Simulation summary

compound	case	method	remark	isotropic ¹⁷O hyperfine coupling [MHz]	principal ¹⁷O hyperfine value (smallest in size) [MHz]	principal ¹⁷O hyperfine value (middle in size) [MHz]	principal ¹⁷O hyperfine value (largest in size) [MHz]
a-GaZnO (Ga:Zn = 5:1)	O atom (neighbours Ga at 1.82 Å (which has 4 O), Ga at 1.88 Å (3 O), Zn at 2.18 Å (5 O); 2.97 Å from the defect) at an O vacancy holding one H (charge 0; as H on metal; the missing O was bonded to 3 Ga; nearest metals Ga at 1.5 Å, Ga at 1.8 Å, Ga at 2.1 Å, Ga at 3.2 Å and Ga at 3.7 Å)	HSE06 on r²SCAN geometries	not checked against measurements; a learned potential made the glass; this form is never the stable one in HSE06	-59.8	-49.4	-49.6	-80.5
amorphous In-Ga-Zn oxide (In:Ga:Zn = 1:4:1)	O atom (neighbours Ga at 1.82 Å (which has 4 O), Ga at 1.85 Å (4 O), Zn at 2.05 Å (5 O); 2.32 Å from the defect) at interstitial H (charge 0; as H on metal; nearest metals Zn at 1.7 Å, Ga at 2.1 Å, Ga at 2.6 Å, Ga at 2.7 Å and Ga at 3.1 Å)	DFT (r2SCAN)	a learned potential made the glass; this form is never the stable one in HSE06	-40.8	-24.8	-24.9	-72.9
low-density amorphous InGaZnO4 (5.53 g/cm³)	O atom (neighbours Ga at 1.87 Å (which has 3 O), Ga at 1.91 Å (4 O), In at 2.29 Å (6 O), In at 2.46 Å (6 O); 2.96 Å from the defect) at an O vacancy (charge +1; the missing O was bonded to 2 Ga and 2 Zn; nearest metals Zn at 1.8 Å, Ga at 2.1 Å, Ga at 2.4 Å, Zn at 2.6 Å and Ga at 3.1 Å)	DFT (r2SCAN)	not checked against measurements; a learned potential made the glass; this form is never the stable one in HSE06	-27.2	-17.9	-18.1	-45.6
amorphous multicomponent oxide with In, Ga and Zn cations in a mole ratio of 2:1:2	O atom (neighbours Ga at 1.87 Å (which has 4 O), Ga at 1.89 Å (4 O), Zn at 1.94 Å (4 O); 2.47 Å from the defect) at an O vacancy (charge +1; the missing O was bonded to 1 In, 1 Ga and 1 Zn; nearest metals Ga at 1.7 Å, Zn at 1.9 Å, In at 2.1 Å, Zn at 3.3 Å and In at 3.4 Å)	LAK on r²SCAN geometries	not checked against measurements; a learned potential made the glass; this form is never the stable one in HSE06	-68.5	-59.5	-59.9	-86.0
amorphous multicomponent oxide with In, Ga and Zn cations in a mole ratio of 1:2:1	O atom (neighbours Zn at 1.93 Å (which has 5 O), Zn at 1.99 Å (4 O), Zn at 2.02 Å (4 O), In at 2.22 Å (4 O); 2.91 Å from the defect) at an O vacancy holding one H (charge 0; as H on metal; the missing O was bonded to 1 In, 2 Ga and 1 Zn; nearest metals Ga at 1.7 Å, In at 1.8 Å, Ga at 2.1 Å, Zn at 2.6 Å and Zn at 3.6 Å)	HSE06 on r²SCAN geometries	not checked against measurements; a learned potential made the glass; this form is never the stable one in HSE06	-38.4	-29.0	-29.1	-57.1
amorphous multicomponent oxide with In, Ga and Zn cations in a mole ratio of 5:1:6	O atom (neighbours Zn at 1.95 Å (which has 4 O), Zn at 1.95 Å (4 O), Zn at 2.02 Å (4 O), In at 2.26 Å (6 O); 2.46 Å from the defect) at an O vacancy holding two H (charge +1; as two H on metals; the missing O was bonded to 2 In and 1 Ga; nearest metals Ga at 1.7 Å, In at 2.1 Å, Zn at 3.1 Å, In at 3.3 Å and Zn at 3.3 Å)	LAK on r²SCAN geometries	a learned potential made the glass; the structure isn't a minimum in HSE06; this form is never the stable one in HSE06	-48.2	-29.7	-30.1	-84.7
a-InGaO (In:Ga = 1:1)	O atom (neighbours Ga at 1.86 Å (which has 4 O), In at 2.15 Å (5 O), In at 2.18 Å (4 O); 3.04 Å from the defect) at an O vacancy (charge +1; the missing O was bonded to 2 In and 1 Ga; nearest metals Ga at 1.7 Å, In at 1.9 Å, In at 2.7 Å, Ga at 3.1 Å and Ga at 3.2 Å)	DFT (r2SCAN)	not checked against measurements; a learned potential made the glass; this form is never the stable one in HSE06	-67.0	-50.0	-50.0	-101
amorphous multicomponent oxide with In, Ga and Zn cations in a mole ratio of 3:2:1	O atom (neighbours Ga at 1.84 Å (which has 3 O), Zn at 1.93 Å (4 O), In at 2.15 Å (5 O); 3.18 Å from the defect) at an O vacancy (charge +1; the missing O was bonded to 2 In, 1 Ga and 1 Zn; nearest metals Ga at 2.0 Å, Zn at 2.5 Å, In at 2.7 Å, In at 3.1 Å and In at 3.6 Å)	LAK on r²SCAN geometries	not checked against measurements; a learned potential made the glass; it may ionize in a larger cell; this form is never the stable one in HSE06	-72.7	-63.9	-64.3	-89.7